DFT results

transition-state theory on optB88-vdW//r2SCAN+rVV10 (no better than guessing on published processes) gives the initial uptake of tricarbonyl(2,3-dimethylbutadiene)ruthenium with no inhibitor on bare Ru(0001) versus hydroxylated rutile SnO2(110), with 4.7 terminal OH and 4.7 bridging OH per nm² (precursor pressure of 10 Pa) (remark: r2SCAN+rVV10 missed its lab check on sticking probabilities; first steps on ideal surfaces, not a film's selectivity; this approach missed its lab check on selectivity; uptake on Ru(0001) may be too high) a log10(R_Ru(0001)/R_SnO$_2$) for uptake at 150 °C of 10.9, a log10(R_Ru(0001)/R_SnO$_2$) for uptake at 250 °C of 9.6 and a log10(R_Ru(0001)/R_SnO$_2$) for uptake at 350 °C of 8.8.